DD-PBE0 predicts that interstitial O in amorphous InGaZnO4 (cooled at 3 K/ps) (at a site where it rests at charge 0 as a peroxide ion, with O bonded to Ga at 2.06 Å, In at 2.37 Å, In at 2.44 Å, and O bonded to Ga at 1.86 Å, In at 2.44 Å) (remark: a learned potential made the glass; not checked against measurements, and a related check on crystals missed; one site in one model; includes a lasting rearrangement of the glass) has a transition level below conduction band (0/-2) of 1.29 eV and a transition level above valence band (0/-2) of 2.22 eV. optB86b-vdW on r²SCAN geometries predicts that vacancy-mediated migration of Ag in MoN (Pnma) (on the Mo site, paired with a V_Mo, axes b < c < a) (remark: the same calculation in r2SCAN missed its lab check; the perfect host can distort, which makes this less sure; a structure wasn't relaxed in its final electronic state) has an activation energy of diffusion at a fixed vacancy concentration of 2.58 eV. transition-state theory on HSE06-D3(BJ)//r²SCAN+rVV10 gives the reaction O-[C2H6ClSi]* + MoO2Cl2 → O-MoOCl2(O[C2H6ClSi])* at a full inhibitor layer of dichlorodimethylsilane (bound by SiMe2Cl2 + H* → SiC2H6Cl* + HCl; 2.8 per nm²), less one molecule per cell, on amorphous SiO2 with 4.1 OH/nm² (supercell area 1.45 nm², p_gas = 10 Pa) (remark: not checked against measurements; an unconfirmed saddle; one patch of a glass that a learned potential made; the product can fall back, so it assumes a further step that takes 1 s; the slab has a lower form; with estimated vibrations) a log10 of the net rate per site in s⁻¹, ignoring competing reactions (250 °C) of -13.3, a log10 of the net rate per site in s⁻¹, ignoring competing reactions (400 °C) of -10.5 and a log10 of the net rate per site in s⁻¹, ignoring competing reactions (550 °C) of -10.4. r²SCAN + transition-state theory with r²SCAN vibrations predicts that interstitial Hf in HfSi (Pnma) (remark: this method missed its lab check on diffusion in compounds; its lowest form is Hf on Si's site plus Si interstitial; a lower path may exist) has a log10 of the defect's own diffusion coefficient in cm²/s at 300 °C (along b) of -18.0. r²SCAN gives an O atom (neighbours Ga at 1.86 Å (which has 4 O), Ga at 1.90 Å (4 O), In at 2.18 Å (5 O); 2.46 Å from the defect) at an O vacancy (charge 0; the missing O was bonded to 3 In; nearest metals In at 1.6 Å, In at 2.0 Å, In at 2.2 Å, Ga at 3.0 Å and Zn at 3.2 Å) in amorphous In-Ga-Zn oxide (In:Ga:Zn = 4:2:3) (remark: not checked against measurements; a learned potential made the glass; with the core hole its sign may differ) an initial-state O 1s binding-energy shift (relative to its element's mean in the defect-free film) of 0.32 eV and an initial-state O 1s binding-energy shift (relative to the same atom without the defect) of 0.41 eV. B3LYP-D4/C-PCM with no outer waters predicts that C6H4NO2⁻(aq) (singlet; ligand, in any protonation state: picolinate) has a zero-point energy of 238.0 kJ/mol. r²SCAN+rVV10 predicts that polar orthorhombic (Pca21) Hf0.5Zr0.5O2 (single-domain (101) epitaxial film at 0% in-plane biaxial strain, single Hf16Zr16O64 SQS, 1 ∥ long axis, 3 ∥ polarization defined relative to the fluorite phase) (remark: not checked against measurements) has a piezoelectric constant e33 of -1.52 C/m², a piezoelectric constant e31 of -1.60 C/m², a piezoelectric constant e32 of -1.65 C/m², a piezoelectric constant e15 of -0.24 C/m² and a piezoelectric constant e24 of 0.68 C/m². PBE0-D3(BJ)/SMD//B3LYP-D4 predicts that the aqueous cleavage of the Si-O bond of Si(OH)3-OAl(OH)3⁻ (a cluster model of a silicate of Al) by HF (3 further explicit waters, etchant at 1 mol/L, associative path) (remark: this method missed its lab check; includes the metal's uptake of water; the metal may hold too few waters; forms with a further bridge, which can be much lower, were left out) has a Gibbs energy of the product complex relative to the separated reactants (25 °C) of -1.6 kJ/mol.